Simulation summary

Task: estimate the ωB97X-D3(BJ) result for the gas-phase insertion ScCp2Cl + SiH2 → Sc(SiH2Cl)Cp2 (remark: the bond is only partly broken in the product).
Answer: entropy change of the reaction at 298 K and 1 bar -170.1 J/(mol K) and ΣZPE(products) − ΣZPE(reactants) 15.4 kJ/mol

Q: What does ωB97X-D3(BJ) give for the gas-phase oxidative addition Ru(chd)(CO)2 + HF → RuH(chd)F(CO)2 (chd: 1,3-cyclohexadiene)?
A: The entropy change of the reaction at 298 K and 1 bar is -127.2 J/(mol K) and the ΣZPE(products) − ΣZPE(reactants) is 2.2 kJ/mol.

Task: estimate the ωB97X-D3(BJ) result for Pt(CH3)2(CO)2 + HCOOH → Pt(HCOO)(CH3)(CO)2 + CH4 (gas-phase protonolysis).
Answer: entropy change of the reaction at 298 K and 1 bar -39.1 J/(mol K) and ΣZPE(products) − ΣZPE(reactants) -3.2 kJ/mol

Task: estimate the ωB97X-D3(BJ) result for B(CH3)3 + HI → BI(CH3)2 + CH4 (gas-phase protonolysis).
Answer: entropy change of the reaction at 298 K and 1 bar 0.8 J/(mol K) and ΣZPE(products) − ΣZPE(reactants) 9.8 kJ/mol